## In₂O₇V₂ in Cm
hybrid DFT (HSE06) results
theoretical direct band gap: 2.48 eV

## CaCl₅CoRb in C2/c
hybrid DFT (HSE06) results
theoretical direct band gap: 4.77 eV

## F₆InTl₃ in Fm3̄m
hybrid DFT (HSE06) results
theoretical direct band gap: 3.68 eV
theoretical band gap with SOC: 3.43 eV
theoretical min. direct gap (incl. SOC): 3.46 eV

## AmI₃ in Cmcm
hybrid DFT (HSE06) results
theoretical direct band gap: 0.64 eV